DFT results

compound & system & functional & remark & result \\
\hline
reaction H2* → 2 H* on Ir(211) precovered with 2.2 MeCp per nm² & supercell area of 1.82 nm² & harmonic transition-state theory on rev-vdW-DF2 & this method missed its lab check on clean surfaces' barriers; the barrier may be too high, as the path starts above the reactants' lowest state; the saddle is mainly another motion than the bond's breaking & log10 of the backward rate constant in s⁻¹ (300 °C, per site at unit coverages) -0.5; log10 of the reaction probability per collision from the gas (300 °C, if the layer doesn't block it) -4.8 \\
reaction Ru(Me-amd)2(CO)2* → Ru(Me-amd)(CO)2* + Me-amd* on Ru(0001) & Me-amd: N,N'-dimethylacetamidinate & harmonic transition-state theory on RPBE//rev-vdW-DF2 & a ligand is bound by another atom than usual; DFT didn't follow the whole path & log10 of the backward rate constant in s⁻¹ (300 °C, per site at unit coverages) 5.2 \\